First-principles data

GGA-PBE run on bcc iron in Im-3m, cubic finished: density of states within about 0.4 eV of the Fermi level = 0.927 states/eV per atom, spin polarisation near the Fermi level = 29.55 %, largest spin moment on one atom = 2.255 μB [observed: ordered moment 2.2 μB (for Fe, polarized neutron diffraction)]
LDA run on niobium diselenide, nanosheet, biaxial strain ε∥ = +0.5% finished: density of states within about 0.4 eV of the Fermi level = 0.713 states/eV per atom
rSCAN run on ordered Sn0.5Ge0.5 in F-43m, cubic, substitutional indium impurity at the tin site, doped with 25% indium finished: density of states within about 0.4 eV of the Fermi level = 0.303 states/eV per atom
GGA-PBEsol run on TaNb2N3 in P-6m2, under +1.5% of biaxial strain in the (0001) plane finished: density of states within about 0.4 eV of the Fermi level = 0.146 states/eV per atom
r²SCAN+D4 run on trigonal barium disilicide, neutral silicon self-interstitial, 54-atom simulation cell finished: density of states within about 0.4 eV of the Fermi level = 0.321 states/eV per atom
LDA run on NbW3Se8 in Pmm2, orthorhombic finished: density of states within about 0.4 eV of the Fermi level = 0.296 states/eV per atom
GGA-PBEsol run on double perovskite Ba2CoWO6, neutral oxygen vacancy, 30-atom simulation cell (remark: doubtful) finished: density of states within about 0.4 eV of the Fermi level = 0.279 states/eV per atom, spin polarisation near the Fermi level = -96.98 %
LDA run on Pb3Si3N8 in C2, monoclinic, substitutional sulfur impurity at the nitrogen site (site 1 of 4), doped with 12.5% sulfur finished: density of states within about 0.4 eV of the Fermi level = 0.216 states/eV per atom
optB88-vdW run on TiAlC2 in R-3m, rhombohedral finished: density of states within about 0.4 eV of the Fermi level = 0.424 states/eV per atom
r²SCAN run on Ta2W in P4/mmm, tetragonal finished: density of states within about 0.4 eV of the Fermi level = 0.872 states/eV per atom
rev-vdW-DF2 run on NbMo3Se5Te3 in P3m1 finished: density of states within about 0.4 eV of the Fermi level = 0.259 states/eV per atom, spin polarisation near the Fermi level = -1.79 %, largest spin moment on one atom = 0.073 μB
rVV10 run on ThRu2Ge2 in I4/mmm finished: density of states within about 0.4 eV of the Fermi level = 0.474 states/eV per atom
rev-vdW-DF2 run on Ti3VSi8 in C222, orthorhombic, substitutional hafnium impurity at the titanium site (site 2 of 2), site fraction 1/6 finished: density of states within about 0.4 eV of the Fermi level = 0.307 states/eV per atom
r²SCAN run on TiInO3 in R3c, rhombohedral finished: density of states within about 0.4 eV of the Fermi level = 0.383 states/eV per atom
r²SCAN run on AlIn in P4/mmm, Zn substituting for In, 1 in 16 finished: density of states within about 0.4 eV of the Fermi level = 0.415 states/eV per atom
GGA-PBEsol run on HfRu in Cmmm, orthorhombic, substitutional gold impurity at the ruthenium site, biaxial ε∥ = -2% on (110), doping level 1/16 finished: density of states within about 0.4 eV of the Fermi level = 0.391 states/eV per atom
GGA-PBEsol run on tin ditelluride in I41/amd, tetragonal, neutral tellurium vacancy, 24-atom simulation cell finished: density of states within about 0.4 eV of the Fermi level = 0.574 states/eV per atom
GGA-PBEsol run on SnSi2Ge3 in P3m1, trigonal finished: density of states within about 0.4 eV of the Fermi level = 0.091 states/eV per atom
GGA-PBEsol run on InBP2 in R3m, Te substituting for P (4-fold site), 1 in 14 finished: density of states within about 0.4 eV of the Fermi level = 0.219 states/eV per atom
GFN1-xTB (tight binding) run on CdI2-type platinum diselenide, substitutional bismuth impurity at the selenium site, site fraction 1/18 finished: density of states within about 0.4 eV of the Fermi level = 0.355 states/eV per atom
r²SCAN run on GaBBi2 in P3m1, trigonal finished: density of states within about 0.4 eV of the Fermi level = 0.198 states/eV per atom
GGA-PBEsol run on fcc titanium, neutral interstitial hydrogen atom, 27-atom simulation cell finished: density of states within about 0.4 eV of the Fermi level = 1.569 states/eV per atom
r²SCAN+SOC run on TiWCP in R3m, rhombohedral finished: density of states within about 0.4 eV of the Fermi level = 0.467 states/eV per atom
GGA-PBEsol run on Zr6AlSn in Pm-3, cubic finished: density of states within about 0.4 eV of the Fermi level = 1.193 states/eV per atom